La5Cd2Sn (I4/mcm) | r²SCAN+D3(BJ)-ATM+SOC | density of states within about 0.4 eV of the Fermi energy: 1.163 states/eV per atom
V2MoSe6 (P-1), C2/m ordered phase | r²SCAN+D3(BJ) | density of states within about 0.4 eV of the Fermi energy: 0.403 states/eV per atom
Hf4Co2NiPt (Pmm2) | GAM | density of states within about 0.4 eV of the Fermi energy: 0.755 states/eV per atom
ScTi2VO6 (R3), R3 order with 100% unlike pairs | mBEEF | density of states within about 0.4 eV of the Fermi energy: 0.418 states/eV per atom | spin polarisation near the Fermi level: 78.67 % | largest on-site spin moment: 2.426 μB
Pt3Ni2CuAl6 (Cmmm), (001) plane strained biaxially by -2.25% | r2SCAN | density of states within about 0.4 eV of the Fermi energy: 0.352 states/eV per atom | energy difference ΔE with respect to the unstrained lattice: 2.761 meV per atom | avg. in-plane stress (+ = tension): -1.609 GPa
Au4S3 (I41/amd), at the lattice parameters of Cu4S3 | r2SCAN | density of states within about 0.4 eV of the Fermi energy: 0.392 states/eV per atom
TaNbAu6Zn4 (P4/mmm), at 10 gigapascals | r2SCAN | density of states within about 0.4 eV of the Fermi energy: 0.376 states/eV per atom
PuB12 (Fm-3m), +1% uniaxial strain parallel to [001] | LDA | density of states within about 0.4 eV of the Fermi energy: 0.293 states/eV per atom | spin polarisation near the Fermi level: 32.09 % | largest on-site spin moment: 4.184 μB
Cu2MnSbS4 (Fmm2), spiral magnetic structure, 120° turn angle | PBEsol | density of states within about 0.4 eV of the Fermi energy: 0.426 states/eV per atom | largest on-site spin moment: 3.589 μB
W3AgO8 (C2/m), at the lattice parameters of Cr3AgO8 | PBEsol | density of states within about 0.4 eV of the Fermi energy: 0.324 states/eV per atom
Cr2ZrS4 (C2/m), in the ferromagnetic phase | r2SCAN | density of states within about 0.4 eV of the Fermi energy: 0.418 states/eV per atom | spin polarisation near the Fermi level: 53.64 % | largest on-site spin moment: 3.382 μB
Ta3TiRh4Cu16 (P-43m) | r2SCAN | density of states within about 0.4 eV of the Fermi energy: 0.454 states/eV per atom
Cu2SiSe3 (Cm), Cm order | rSCAN | density of states within about 0.4 eV of the Fermi energy: 0.248 states/eV per atom
HfTi4S10 (P-3m1), (0001) plane strained biaxially by -1.5% | rVV10 | density of states within about 0.4 eV of the Fermi energy: 0.217 states/eV per atom
V4GaB (P4/mcc) | BLYP | density of states within about 0.4 eV of the Fermi energy: 0.691 states/eV per atom
Zr10PdPt (C2/m) | LDA | density of states within about 0.4 eV of the Fermi energy: 1.270 states/eV per atom